Simulation summary

According to GGA-PBEsol, orthorhombic Ir2 Nb1 Zr1 (Amm2) has a D(E) averaged from about 0.2 eV below to about 0.2 eV above EF of 0.705 states/eV per atom and an average vF of 3.619 10⁵ m/s.
At the GGA-PBEsol level, an ultrathin sheet of Br1 Cl1 Cu1 shows a D(E) averaged from about 0.2 eV below to about 0.2 eV above EF of 1.113 states/eV per atom, a spin polarization near EF of -76.32 % and a maximum local spin moment of 0.455 Bohr magnetons.
At the GGA-PBEsol level, trigonal Mo1 N2 Ta1 (P3m1) shows a D(E) averaged from about 0.2 eV below to about 0.2 eV above EF of 0.320 states/eV per atom.
At the rSCAN level, orthorhombic Al1 Mo3 Nb3 Pt1 (Pmm2) shows a D(E) averaged from about 0.2 eV below to about 0.2 eV above EF of 1.096 states/eV per atom.
According to optB86b-vdW, trigonal C3 Nb1 Ta1 Ti1 (P3m1) (+2.25% biaxial strain in (10-10), no Poisson relaxation) has a D(E) averaged from about 0.2 eV below to about 0.2 eV above EF of 0.333 states/eV per atom.
At the GGA-PBEsol level, tetragonal Au4 Br1 N1 (I-4m2) (keeping the Au4NCl lattice) shows a D(E) averaged from about 0.2 eV below to about 0.2 eV above EF of 0.200 states/eV per atom.
At the GGA-PBEsol level, cubic Nb1 P1 (F-43m) shows a D(E) averaged from about 0.2 eV below to about 0.2 eV above EF of 1.010 states/eV per atom, an average vF of 3.083 10⁵ m/s and a total energy with respect to the I41md structure of 1083 meV atom⁻¹.
At the DFT-LDA level, hexagonal Ag1 B1 Ge1 (P6_3/mmc) shows a D(E) averaged from about 0.2 eV below to about 0.2 eV above EF of 0.153 states/eV per atom.